Calculated properties

formula & space group & system & theory & remark & result \\
\hline
Pt$_{4}$Co$_{2}$Cu$_{3}$ & #12 & - & EAM (force field) & - & G$_{Hill}$ 53.28 GPa; Young's modulus E in the Hill approximation 146.7 GPa; highest Gamma-point phonon wavenumber of the calculated cell 241.2 cm^-1; Poisson's ratio (Hill) 0.376; polycrystalline P-wave velocity 4.107 km s⁻¹; transverse sound velocity v$_{t}$ of the polycrystalline aggregate 1.828 km s⁻¹ \\
Al$_{2}$B$_{5}$N$_{5}$As$_{2}$ & #160 & - & r²SCAN & doubtful: it includes the strain energy of another functional's geometry & E$_{f}$ -0.5 eV per atom \\
LaHf2Zn9 & R-3m & neutral Hf vacancy, 36-atom cell, from the pure elements & PET-OMat-S (machine-learned potential) & - & defect formation enthalpy ΔH$_{f}$ 2.0 eV \\
InAuNi$_{2}$Sb & #156 & - & r²SCAN & - & density of electronic states g(E) within roughly 0.4 eV on either side of the Fermi level 0.426 states/eV per atom \\
TlPrTe$_{2}$ & #166 & - & HSE06 & - & calculated band gap 0.0 eV \\
SrRuFeGe2 & I-4m2 & (100) surface, 6.1 Å film & r²SCAN & - & mean nearest-neighbor separation 2.574 Å; film thickness (nucleus to nucleus) 4.376 Å; shortest interatomic distance d$_{min}$ 2.376 Å \\
YZrHCl & R3m & Sc substituting for Y, 1 in 7 & r²SCAN & - & substitution energy -0.1 eV \\
InAu$_{4}$Sc$_{2}$Mg (11$\bar{2}$0) surface & #166 & thickness t = 7.0 Å & HSE06 & - & density of electronic states g(E) within roughly 0.2 eV on either side of the Fermi level 0.445 states/eV per atom \\
SnPbSe$_{2}$ & #2 & - & CAM-B3LYP & - & calculated largest eigenvalue gap in the neighborhood of the Fermi level 1.737 eV; calculated E$_{LUMO}$ − E$_{HOMO}$ 1.737 eV \\
In$_{5}$N$_{2}$PAs$_{2}$ & #44 & - & PBEsol & - & transverse sound velocity v$_{t}$ of the polycrystalline aggregate 2.329 km s⁻¹; θ$_{D}$ from the mean sound velocity 278.2 K \\
Bi$_{3}$CoMn$_{2}$S$_{6}$ & #12 & - & HISS & - & magnetic moment 0.7 μ_B/atom \\
CuSr$_{2}$ & - & (110)-cut slab, thickness ~8 Å, Pd replacing the outermost Cu atoms & HSE06 & - & work function φ 2.6 eV \\
Pd$_{3}$Pt$_{4}$Ru (100) surface & #139 & thickness t = 5.8 Å & HSE06 & - & calculated band gap 0.0 eV \\
OsOCl$_{2}$ & #71 & ultrathin sheet, layer number N = 1 & r²SCAN & - & density of electronic states g(E) within roughly 0.2 eV on either side of the Fermi level 0.215 states/eV per atom \\
CuRu$_{4}$Nb$_{3}$ & #139 & Va$_{\mathrm{Nb}}^{×}$ (8-fold site), 32-atom host supercell, chemical potentials taken from the elemental phases & HSE06 & doubtful: it includes the strain energy of another functional's geometry & defect formation enthalpy ΔH$_{f}$ 4.1 eV \\
IrLiRb$_{2}$H$_{6}$ & #164 & - & r²SCAN & - & electron band mass 1.09 m_e \\
GaCd$_{2}$AgS$_{4}$ & #121 & - & r²SCAN & - & E$_{f}$ -0.7 eV per atom \\
In$_{2}$AgAu$_{6}$ (100) surface & #136 & thickness t = 13.3 Å & r²SCAN & - & work function φ 4.6 eV \\
AgTbTe$_{2}$ (100) surface & #113 & thickness t = 3.5 Å & PBEsol & not the ground state & magnetic moment 1.5 μ_B/atom \\
ordered W$_{0.75}$Mo$_{0.25}$Si$_{2}$ & #123 & Mo$_{\mathrm{W}}^{×}$ (site 2 of 2), calculated in a cell of 48 atoms & r²SCAN & - & mean radial displacement of the defect's first coordination shell (positive outward) -0.002 Å; max. displacement of host atoms 0.002 Å \\
Ga$_{2}$InP$_{2}$As & #25 & Si$_{\mathrm{As}}$ (next to 4 Ga), site fraction 1/4 & r²SCAN & - & a 3.955 Å; b-axis lattice constant 3.998 Å; lattice parameter c 17.26 Å; average nearest-neighbor distance at the 4-coordinate dopant site 2.408 Å; change in average atomic volume -0.285 % \\
Zr4Ti3N7 & P-1 & - & r²SCAN & - & density of electronic states g(E) within roughly 0.4 eV on either side of the Fermi level 0.373 states/eV per atom \\
Ni$_{6}$VSi & #123 & Ni$_{\mathrm{Si}}^{×}$, calculated in a cell of 32 atoms & r2SCAN+rVV10 & - & density of electronic states g(E) within roughly 0.4 eV on either side of the Fermi level 0.781 states/eV per atom; spin polarization near the Fermi level -9.96 %; net spin magnetisation per cell 1.104 Bohr magnetons; highest spin magnetic moment among all atomic sites 0.735 Bohr magnetons \\
Cu$_{2}$Mg$_{2}$Ca (100) surface & #139 & thickness t = 6.2 Å & HSE06 & - & work function φ 3.4 eV \\